| compound | system | method | remark | result |
|---|---|---|---|---|
| thermal ALD of TiSi2 on Si-terminated C49-TiSi2(021) (axes a < c < b) from TiCl4, then SiCl4, then H2 | doses: 10 Pa for 2 s then 100 Pa for 10 s then 100 Pa for 10 s, with 5 s purges | a mean-field microkinetic model on RPBE//rev-vdW-DF2 (worse than guessing on published processes) | this model missed its lab check; no growth of TiSi2; that may be false, as this functional puts deposition too far uphill | net Si growth per cycle (100 °C) 0.00 atoms/nm²; net Ti growth per cycle (100 °C) 0.00 atoms/nm²; net Si growth per cycle (200 °C) 0.00 atoms/nm²; net Ti growth per cycle (200 °C) 0.00 atoms/nm²; net Si growth per cycle (300 °C) 0.00 atoms/nm²; net Ti growth per cycle (300 °C) 0.00 atoms/nm² |
| thermal ALD cycle WBr5 → purge → SiCl4 → purge → H2 → purge for WSi2 on Si-terminated WSi2(112) of the tetragonal phase | doses: 10 Pa for 2 s then 100 Pa for 10 s then 100 Pa for 10 s, with 5 s purges | a mean-field microkinetic model on optB88-vdW//rev-vdW-DF2 (worse than guessing on published processes) | this model missed its lab check; growth from the precursor alone may be false; some by-products' volatility is assumed; saturation is unsure, as dense layers rebuild the surface; no growth of WSi2; that may be false, as this functional puts deposition too far uphill; the outcome rests on a by-product's vapour pressure, which is very unsure | net Si growth per cycle (200 °C) 0.00 atoms/nm²; net W growth per cycle (200 °C) 0.00 atoms/nm² |
| thermally activated (plasma-free) ALD of TaSi2 on TaSi2(10-12) with Si termination, exposures in the order TaCl5, SiH4, H2 | doses: 10 Pa for 2 s then 100 Pa for 10 s then 100 Pa for 10 s, with 5 s purges | a mean-field microkinetic model on r2SCAN+rVV10//rev-vdW-DF2 (worse than guessing on published processes) | this model missed its lab check; some by-products' volatility is assumed; saturation is unsure, as dense layers rebuild the surface; no growth of TaSi2; that may be false, as this functional puts deposition too far uphill; not yet steady | net Si growth per cycle (100 °C) 0.00 atoms/nm²; net Ta growth per cycle (100 °C) 0.00 atoms/nm² |